Within PET-MAD-S 1.6+D3(BJ) (machine-learned potential), an ultrathin sheet of Sn3S2Se4 (in-plane strain: +1.6%, biaxial) is found to have an energy relative to the unstrained cell of 5.742 meV/atom and a mean in-plane stress, positive in tension of 1.356 N/m.
Within PBE, cubic lanthanum aluminate (Pm-3m) (+1% [001] uniaxial strain) is found to have an energy relative to the unstrained cell of 0.813 meV/atom and a uniaxial stress, positive in tension of 2.512 GPa.
TiTaVSi6 (P2) (+2% [010] uniaxial strain) was studied in PET-MAD-S 1.6 (machine-learned potential), where its energy relative to the unstrained cell equals 5.675 meV/atom and its uniaxial stress, positive in tension equals 6.757 GPa.
ordered Ga0.5Al0.5N (P3m1) (biaxial ε_∥ = -2.4%, (0001) plane) was studied in r2SCAN, where its energy relative to the unstrained cell equals 20.23 meV/atom and its mean in-plane stress, positive in tension equals -12.43 GPa.
Within PET-MAD-S 1.6 (machine-learned potential), cubic aluminum antimonide (+1.6% strain along the [110] axis, no transverse cell relaxation) is found to have an energy relative to the unstrained cell of 2.202 meV/atom and a uniaxial stress, positive in tension of 1.461 GPa.
CuAlSiSe4 (I-4) (biaxial ε_∥ = -3%, (001) plane) was studied in PET-OMat-S (machine-learned potential), where its energy relative to the unstrained cell equals 9.383 meV/atom and its mean in-plane stress, positive in tension equals -2.256 GPa.
Within PBEsol, K2TaNbO6 (Pm) (+4.5% uniaxial strain along [001]) is found to have an energy relative to the unstrained cell of 8.487 meV/atom and a uniaxial stress, positive in tension of 4.195 GPa.
Within PBEsol, wurtzite InAs (P63mc) (+0.75% shear strain between [1-100] and [11-20]) is found to have an energy relative to the unstrained cell of 0.105 meV/atom and a shear stress of 0.171 GPa.